Ta5N6 [P63/mcm], C bound to the N vacancy, C coordinated by 5 Ta and 1 N; r2SCAN (remark: the real crystal is probably full of vacancies, unlike this ideal one); closest C-Ta contact: 2.08 Å; closest C-N contact: 2.70 Å; off-center displacement of C from the vacancy at the nearest ideal N site: 0.06 Å